DFT results

Formula	Space group	Method	Electronic density of states near the Fermi level (within about 0.2 eV) [states/eV per atom]
W₃Mo	I4/mmm	HSE06 hybrid DFT	0.343
Sr₂PdNiAs₄	Amm2	vdW-DF3-opt2	0.372